Simulation summary

According to LDA, ScZnAlO₄ (R3m, No. 160) has a volume of 11.0 A^3/atom.

According to r²SCAN, the (100) surface of ZrHf3O8 (Cmmm) (6.8 Å film) has an average nearest-neighbor distance of 1.988 Å, a slab thickness between the outermost nuclei of 6.334 Å and a smallest interatomic separation of 1.908 Å.

According to PBE, MoPtNi (Imm2, No. 44) has a calculated energy gap of 0.00 eV.

At the PBEsol level, the (001) surface of tetragonal WSi2 (I4/mmm) (7.8 Å film) shows a surface energy σ of 2.74 J/m2.

According to SevenNet-0 (machine-learned potential), Fe₂CoNi (Pmmm, No. 47) has a compression modulus of 164 GPa.

According to PBE, the δ-tungsten mononitride (11-20) surface (P-6m2, No. 187) (7.2 Å film) has an average nearest-neighbor distance of 2.139 Å, a slab thickness between the outermost nuclei of 5.599 Å and a smallest interatomic separation of 2.104 Å.

At the PBEsol level, the (110) surface of BeFeCoSi (F-43m) (5.6 Å film) (remark: doubtful) shows a work function φ of 5.03 eV.

According to MACE-MPA-0 (machine-learned potential), P replacing S (next to 3 Cd and 1 Mn) in Cd₂MnS₃ (P3m1, No. 156) (1 in 12) (remark: not the ground state) has a substitution energy of 1.64 eV.

At the PBEsol level, the (100) facet of cassiterite (tin(IV) oxide) (4.8 Å film) shows a calculated energy gap of 1.88 eV. As measured, bulk SnO2 (rutile, P42/mnm) has a band gap of 3.5 eV.

According to PBE, the VCo₂NiSi₂ (100) surface (Pmn2₁, No. 31) (5.4 Å film) has a DOS within ~0.2 eV of EF of 0.957 states/eV per atom.

According to PBE+D3, a sheet of Sn2GeSe6 (C2/m) (1 layer) has an ionisation energy of 5.83 eV.

At the PBEsol level, Sb replacing Te in Ge₂STe (Pm, No. 6) (under -1% of biaxial strain in the (001) plane (on the ordered crystal's own axes), 1 in 8) shows a calculated highest occupied to lowest unoccupied eigenvalue gap of 0.000 eV.